At the DFT (PBEsol) level, Ni6InO8 (Fm-3m, no. 225) shows a volume per atom of 12 Å3/atom.